First-principles data

amorphous ternary oxide containing gallium and zinc in a mole ratio of 2 to 1, O atom (bonded to 1 Ga and 2 Zn; to 1 Ga and 3 Zn without the defect; 2.48 Å from the defect) at an O vacancy holding one H (charge -1; as H on metal; the missing O was bonded to 2 Ga and 1 Zn; nearest metals Ga at 1.7 Å, Zn at 2.0 Å, Ga at 2.5 Å, Zn at 3.0 Å and Ga at 3.1 Å) by LAK on r2SCAN geometries (remark: such values missed their lab check; a learned potential made the glass; metals trap two of the electrons) → ¹⁷O NMR quadrupolar coupling parameter C_Q 5.26 MHz
amorphous ternary oxide containing indium and gallium in a mole ratio of 1 to 5, O atom (bonded to 3 Ga; to 4 Ga without the defect; 3.33 Å from the defect) at interstitial H (charge +1; as a hydroxyl; nearest metals Ga at 2.5 Å, Ga at 2.6 Å, In at 2.7 Å, Ga at 3.2 Å and Ga at 3.4 Å) by HSE06 on r2SCAN geometries (remark: such values missed their lab check; a learned potential made the glass; includes a lasting rearrangement of the glass) → ¹⁷O NMR quadrupolar coupling parameter C_Q 3.79 MHz
amorphous indium gallium zinc oxide with an atomic ratio of In:Ga:Zn = 3:2:1, O atom (bonded to 3 In and 1 Ga; 3.53 Å from the defect) at interstitial H (charge -1; as a hydroxyl; nearest metals In at 2.5 Å, In at 2.6 Å, Ga at 2.6 Å, In at 2.6 Å and In at 2.8 Å) by HSE06 on r2SCAN geometries (remark: such values missed their lab check; a learned potential made the glass; it may ionize in a larger cell; metals trap two of the electrons, and in HSE06 such forms are almost never as stable as charge +1) → ¹⁷O NMR quadrupolar coupling parameter C_Q 1.64 MHz
amorphous ternary oxide containing indium and zinc in a mole ratio of 1 to 3, O atom (bonded to 1 In and 3 Zn; 3.15 Å from the defect) at an O vacancy (charge +2; the missing O was bonded to 1 In and 3 Zn; nearest metals Zn at 2.2 Å, Zn at 2.4 Å, Zn at 2.4 Å, In at 2.6 Å and Zn at 3.1 Å) by HSE06 on r2SCAN geometries (remark: such values missed their lab check; a learned potential made the glass) → ¹⁷O NMR quadrupolar coupling parameter C_Q 2.86 MHz
amorphous ternary oxide containing indium and zinc in a mole ratio of 5 to 1, O atom (bonded to 3 In; 2.54 Å from the defect) at an O vacancy holding two H (charge +2; as one H on metal and a hydroxyl; the missing O was bonded to 3 In; nearest metals In at 1.9 Å, In at 2.2 Å, In at 2.7 Å, In at 3.1 Å and In at 3.3 Å) by LAK on r2SCAN geometries (remark: such values missed their lab check; a learned potential made the glass) → ¹⁷O NMR quadrupolar coupling parameter C_Q 2.75 MHz
amorphous indium gallium zinc oxide with an atomic ratio of In:Ga:Zn = 5:1:6, O atom (bonded to 3 In and 1 Zn; 2.98 Å from the defect) at an O vacancy with one H 3.3 Å away (charge -1; as H on metal; the missing O was bonded to 2 In and 2 Zn; the metals nearest to the vacant site are In at 1.6 Å, Zn at 1.8 Å, Zn at 2.0 Å, Zn at 2.3 Å and Zn at 3.6 Å) by HSE06 on r2SCAN geometries (remark: such values missed their lab check; a learned potential made the glass; it may ionize in a larger cell; metals trap two of the electrons, and in HSE06 such forms are almost never as stable as charge +1) → ¹⁷O NMR quadrupolar coupling parameter C_Q 2.83 MHz
amorphous InGaZnO4 (a-InGaZnO4), O atom (bonded to 2 In and 2 Zn; 3.99 Å from the defect) at an O vacancy with one H 2.6 Å away (charge -1; as H on metal; the missing O was bonded to 1 In, 1 Ga and 1 Zn; the metals nearest to the vacant site are In at 1.5 Å, Ga at 1.6 Å, Ga at 2.6 Å, Ga at 3.5 Å and Ga at 3.6 Å) by LAK on r2SCAN geometries (remark: such values missed their lab check; a learned potential made the glass; the structure isn't a minimum in HSE06; metals trap two of the electrons, and in HSE06 such forms are almost never as stable as charge +1) → ¹⁷O NMR quadrupolar coupling parameter C_Q 2.11 MHz
amorphous In2O3 (a-In2O3), O atom (bonded to 3 In; 2.81 Å from the defect) at an O vacancy holding two H (charge 0; as two H on metals; the missing O was bonded to 3 In; nearest metals In at 2.2 Å, In at 2.3 Å, In at 2.4 Å, In at 3.2 Å and In at 3.2 Å) by HSE06 on r2SCAN geometries (remark: such values missed their lab check; a learned potential made the glass) → ¹⁷O NMR quadrupolar coupling parameter C_Q 6.56 MHz
amorphous ternary oxide containing indium and gallium in a mole ratio of 1 to 1, O atom (bonded to 1 In and 2 Ga; 3.84 Å from the defect) at interstitial H (charge -1; as a hydroxyl; nearest metals Ga at 2.4 Å, In at 2.5 Å, In at 2.6 Å, Ga at 3.1 Å and In at 3.2 Å) by HSE06 on r2SCAN geometries (remark: such values missed their lab check; a learned potential made the glass; metals trap two of the electrons, and in HSE06 such forms are almost never as stable as charge +1; includes a lasting rearrangement of the glass) → ¹⁷O NMR quadrupolar coupling parameter C_Q 4.03 MHz
amorphous ternary oxide containing gallium and zinc in a mole ratio of 1 to 5, O atom (bonded to 4 Zn at 1.95 to 2.03 Å), defect-free, melt-quenched sample 5 by LAK on r2SCAN geometries (remark: such values missed their lab check; a learned potential made the glass; the sign means little, as η is near 1) → ¹⁷O NMR quadrupolar coupling parameter C_Q 1.56 MHz
amorphous Ga-Zn oxide (Ga:Zn = 5:1), O atom (bonded to 2 Ga and 1 Zn; 3.58 Å from the defect) at an O vacancy (charge +2; the missing O was bonded to 3 Ga; nearest metals Ga at 2.2 Å, Ga at 2.4 Å, Ga at 2.5 Å, Ga at 2.5 Å and Ga at 2.8 Å) by LAK on r2SCAN geometries (remark: such values missed their lab check; a learned potential made the glass; includes a lasting rearrangement of the glass) → ¹⁷O NMR quadrupolar coupling parameter C_Q -4.17 MHz
amorphous ternary oxide containing gallium and zinc in a mole ratio of 1 to 1, O atom (bonded to 2 Ga and 1 Zn; 2.76 Å from the defect) at interstitial H (charge -1; as H on metal; nearest metals Ga at 1.6 Å, Zn at 1.7 Å, Zn at 2.7 Å, Ga at 2.7 Å and Ga at 3.2 Å) by r2SCAN meta-GGA (remark: such values missed their lab check; a learned potential made the glass; usually not the lowest form at this charge; includes a lasting rearrangement of the glass) → ¹⁷O NMR quadrupolar coupling parameter C_Q 5.57 MHz, electric field gradient asymmetry parameter 0.61
amorphous ternary oxide containing indium and gallium in a mole ratio of 2 to 1, O atom (bonded to 1 In and 2 Ga; 3.25 Å from the defect) at interstitial H (charge +1; as a hydroxyl; nearest metals Ga at 2.4 Å, In at 2.6 Å, Ga at 2.7 Å, In at 2.7 Å and Ga at 2.8 Å) by HSE06 on r2SCAN geometries (remark: such values missed their lab check; a learned potential made the glass) → ¹⁷O NMR quadrupolar coupling parameter C_Q 5.39 MHz
amorphous Ga2O3 (a-Ga2O3), O atom (bonded to 3 Ga; 2.58 Å from the defect) at an O vacancy (charge +2; the missing O was bonded to 3 Ga; nearest metals Ga at 1.6 Å, Ga at 2.1 Å, Ga at 2.2 Å, Ga at 3.1 Å and Ga at 3.3 Å) by LAK on r2SCAN geometries (remark: such values missed their lab check; a learned potential made the glass; includes a lasting rearrangement of the glass) → ¹⁷O NMR quadrupolar coupling parameter C_Q 4.94 MHz
amorphous In-Ga oxide (In:Ga = 1:2), O atom (bonded to 3 Ga; 2.89 Å from the defect) at an O vacancy (charge 0; the missing O was bonded to 3 Ga; nearest metals Ga at 1.5 Å, In at 2.2 Å, Ga at 2.8 Å, Ga at 2.9 Å and Ga at 3.4 Å) by HSE06 on r2SCAN geometries (remark: such values missed their lab check; a learned potential made the glass) → ¹⁷O NMR quadrupolar coupling parameter C_Q 5.47 MHz
amorphous ternary oxide containing indium and zinc in a mole ratio of 1 to 1, O atom (bonded to 1 In and 3 Zn; 3.98 Å from the defect) at interstitial H (charge +1; as a hydroxyl; nearest metals Zn at 2.5 Å, Zn at 2.5 Å, In at 2.7 Å, In at 3.0 Å and In at 3.0 Å) by LAK on r2SCAN geometries (remark: such values missed their lab check; a learned potential made the glass) → ¹⁷O NMR quadrupolar coupling parameter C_Q -2.35 MHz
amorphous In-Ga-Zn oxide (In:Ga:Zn = 1:3:2), O atom (bonded to 1 In, 1 Ga and 1 Zn; 3.61 Å from the defect) at an O vacancy (charge +2; the missing O was bonded to 3 Ga and 1 Zn; nearest metals Ga at 2.1 Å, Ga at 2.3 Å, Ga at 2.3 Å, Zn at 2.4 Å and Ga at 3.0 Å) by HSE06 on r2SCAN geometries (remark: such values missed their lab check; a learned potential made the glass) → ¹⁷O NMR quadrupolar coupling parameter C_Q 2.78 MHz
amorphous indium gallium zinc oxide with an atomic ratio of In:Ga:Zn = 1:4:1, O atom (bonded to 1 In, 2 Ga and 1 Zn; 3.35 Å from the defect) at an O vacancy (charge 0; the missing O was bonded to 2 Ga and 1 Zn; nearest metals Ga at 1.6 Å, Zn at 1.7 Å, Ga at 2.2 Å, Ga at 2.6 Å and In at 3.3 Å) by HSE06 on r2SCAN geometries (remark: such values missed their lab check; a learned potential made the glass) → ¹⁷O NMR quadrupolar coupling parameter C_Q -1.65 MHz
amorphous indium gallium zinc oxide with an atomic ratio of In:Ga:Zn = 1:1:4, O atom (bonded to 2 In and 2 Zn at 1.97 to 2.27 Å), defect-free, melt-quenched sample 6 by r2SCAN with semicore states (remark: such values missed their lab check; a learned potential made the glass) → ¹⁷O NMR quadrupolar coupling parameter C_Q -2.25 MHz
amorphous In-Ga oxide (In:Ga = 3:1), O atom (bonded to 3 In and 1 Ga; 2.77 Å from the defect) at an O vacancy holding one H (charge -1; as H on metal; the missing O was bonded to 3 In and 1 Ga; nearest metals In at 2.1 Å, In at 2.2 Å, Ga at 2.5 Å, In at 2.7 Å and In at 3.6 Å) by HSE06 on r2SCAN geometries (remark: such values missed their lab check; a learned potential made the glass; it may ionize in a larger cell; metals trap two of the electrons, and in HSE06 such forms are almost never as stable as charge +1) → ¹⁷O NMR quadrupolar coupling parameter C_Q 3.98 MHz
amorphous ternary oxide containing indium and zinc in a mole ratio of 1 to 5, O atom (bonded to 1 In and 3 Zn at 1.94 to 2.15 Å), defect-free, melt-quenched sample 4 by r2SCAN with semicore states (remark: such values missed their lab check; a learned potential made the glass) → ¹⁷O NMR quadrupolar coupling parameter C_Q -3.45 MHz
amorphous ternary oxide containing gallium and zinc in a mole ratio of 1 to 2, O atom (bonded to 1 Ga and 3 Zn; 3.58 Å from the defect) at an O vacancy (charge +2; the missing O was bonded to 1 Ga and 2 Zn; nearest metals Zn at 2.0 Å, Ga at 2.0 Å, Zn at 2.2 Å, Ga at 3.2 Å and Zn at 3.2 Å) by r2SCAN meta-GGA (remark: such values missed their lab check; a learned potential made the glass; includes a lasting rearrangement of the glass) → ¹⁷O NMR quadrupolar coupling parameter C_Q 3.08 MHz, electric field gradient asymmetry parameter 0.78
amorphous indium gallium zinc oxide with an atomic ratio of In:Ga:Zn = 2:3:1, O atom (bonded to 1 In and 2 Ga; 3.92 Å from the defect) at an O vacancy holding one H (charge -1; as H on metal; the missing O was bonded to 3 In; nearest metals In at 1.8 Å, In at 2.3 Å, In at 2.5 Å, Zn at 2.9 Å and Ga at 3.0 Å) by HSE06 on r2SCAN geometries (remark: such values missed their lab check; a learned potential made the glass; metals trap two of the electrons, and in HSE06 such forms are almost never as stable as charge +1; the sign means little, as η is near 1) → ¹⁷O NMR quadrupolar coupling parameter C_Q 5.00 MHz
amorphous ternary oxide containing indium and zinc in a mole ratio of 2 to 1, O atom (bonded to 3 In and 1 Zn; 2.97 Å from the defect) at interstitial H (charge -1; as a hydroxyl; nearest metals Zn at 2.4 Å, Zn at 2.6 Å, In at 2.7 Å, In at 2.8 Å and In at 2.8 Å) by LAK on r2SCAN geometries (remark: such values missed their lab check; a learned potential made the glass; it may ionize in a larger cell; metals trap two of the electrons, and in HSE06 such forms are almost never as stable as charge +1) → ¹⁷O NMR quadrupolar coupling parameter C_Q 2.47 MHz
amorphous indium gallium zinc oxide with an atomic ratio of In:Ga:Zn = 4:1:1, O atom (bonded to 3 In and 1 Zn; 3.24 Å from the defect) at interstitial H (charge -1; as a hydroxyl; nearest metals Zn at 2.4 Å, In at 2.7 Å, In at 3.1 Å, Ga at 3.1 Å and Ga at 3.2 Å) by r2SCAN meta-GGA (remark: such values missed their lab check; a learned potential made the glass; it may ionize in a larger cell; metals trap two of the electrons, and in HSE06 such forms are almost never as stable as charge +1; includes a lasting rearrangement of the glass) → ¹⁷O NMR quadrupolar coupling parameter C_Q -2.45 MHz, electric field gradient asymmetry parameter 0.57
amorphous In-Zn oxide (In:Zn = 1:2), O atom (bonded to 1 In and 2 Zn; 3.15 Å from the defect) at interstitial H (charge -1; as a hydroxyl; nearest metals Zn at 2.5 Å, Zn at 2.6 Å, Zn at 2.6 Å, In at 2.7 Å and In at 2.7 Å) by HSE06 on r2SCAN geometries (remark: such values missed their lab check; a learned potential made the glass; it may ionize in a larger cell; metals trap two of the electrons, and in HSE06 such forms are almost never as stable as charge +1; includes a lasting rearrangement of the glass) → ¹⁷O NMR quadrupolar coupling parameter C_Q 5.05 MHz
amorphous In-Ga-Zn oxide (In:Ga:Zn = 2:1:2), O atom (bonded to 3 In and 1 Zn; 3.87 Å from the defect) at interstitial H (charge -1; as a hydroxyl; nearest metals Zn at 2.6 Å, In at 2.6 Å, In at 2.9 Å, In at 2.9 Å and In at 3.0 Å) by LAK on r2SCAN geometries (remark: such values missed their lab check; a learned potential made the glass; it may ionize in a larger cell; metals trap two of the electrons, and in HSE06 such forms are almost never as stable as charge +1) → ¹⁷O NMR quadrupolar coupling parameter C_Q 3.50 MHz
amorphous indium gallium zinc oxide with an atomic ratio of In:Ga:Zn = 1:3:6, O atom (bonded to 1 In, 1 Ga and 1 Zn at 1.82 to 2.03 Å), defect-free, melt-quenched sample 7 by LAK on r2SCAN geometries (remark: such values missed their lab check; a learned potential made the glass) → ¹⁷O NMR quadrupolar coupling parameter C_Q 4.31 MHz
amorphous indium gallium zinc oxide with an atomic ratio of In:Ga:Zn = 1:1:2, O atom (bonded to 3 Zn; 3.38 Å from the defect) at an O vacancy with one H 2.4 Å away (charge -1; as H on metal; the missing O was bonded to 1 In, 1 Ga and 2 Zn; the metals nearest to the vacant site are Zn at 1.5 Å, Zn at 1.6 Å, In at 2.0 Å, Ga at 3.0 Å and Ga at 3.6 Å) by HSE06 on r2SCAN geometries (remark: such values missed their lab check; a learned potential made the glass; it may ionize in a larger cell; metals trap two of the electrons, and in HSE06 such forms are almost never as stable as charge +1; includes a lasting rearrangement of the glass) → ¹⁷O NMR quadrupolar coupling parameter C_Q 4.80 MHz
amorphous indium gallium zinc oxide with an atomic ratio of In:Ga:Zn = 3:1:2, O atom (bonded to 1 In and 2 Ga; 3.21 Å from the defect) at interstitial H (charge -1; as a hydroxyl; nearest metals Ga at 2.6 Å, In at 2.7 Å, In at 2.7 Å, Zn at 2.8 Å and Zn at 2.8 Å) by LAK on r2SCAN geometries (remark: such values missed their lab check; a learned potential made the glass; metals trap two of the electrons, and in HSE06 such forms are almost never as stable as charge +1; includes a lasting rearrangement of the glass) → ¹⁷O NMR quadrupolar coupling parameter C_Q 5.15 MHz